* hcp titanium, [11-20]–[1-100] shear strain: +3%: r2SCAN lowest zone-center optical phonon frequency (negative if imaginary) 144.1 cm⁻¹
* β-molybdenum diboride (space group R-3m, rhombohedral), 5 GPa: r2SCAN (remark: without LO-TO splitting) highest optical phonon frequency at Γ 937 cm⁻¹
* delafossite PdCoO₂: r2SCAN B0 231 GPa [measured: bulk modulus = 224 GPa (delafossite, 3rd-order Birch-Murnaghan fit, high-pressure XRD)]
* orthorhombic caesium nitrite (space group Imm2, orthorhombic): r²SCAN+D3(BJ) (remark: doubtful) harmonic mean of the directional hole effective masses 2.892 m0
* NbNiIrPt (space group Pmmm): HISS average volume per atom 14.0 Å^3/atom
* tetragonal Sr₂TiSnO₆ (space group I4/m, tetragonal): PBEsol ΔEf -2.78 eV per atom
* monoclinic AgGaSe₂O₈ (space group C2/m, monoclinic), (001) biaxial strain, ε = -2%: HSEsol calculated Eg (direct) 3.488 eV
* tetragonal Cd₂SSe (space group I4₁/amd, tetragonal): r2SCAN lattice constant a 5.576 angstrom, cell parameter along the c axis 11.13 angstrom, ρ_calc 6.447 g/cm³, mean NN distance 2.724 angstrom, mean separation ⟨d⟩ between selenium and its 6 closest neighbors 2.814 angstrom
* Ru4NiPdAl4 (space group Amm2), -1% uniaxial strain along [001]: HSE06 average volume per atom 13.1 Å^3/atom
* rhombohedral Ba₂MgAl₂O₆ (space group R-3m, rhombohedral): PBEsol average volume per atom 14.5 Å^3/atom
* Ba2HgBiSb (space group P21/m): PET-OMAD-S (machine-learned potential) average volume per atom 37.5 Å^3/atom
* orthorhombic AgCu₂Al₄ (space group Cmmm, orthorhombic): PBEsol elastic Debye temperature θD 229.7 K